Simulation summary

ordered AlTe0.5Se0.5 (space group R3m, no. 160) was studied in LDA (VWN), where its harmonic average of the effective mass of holes over crystal directions equals 0.314 mₑ.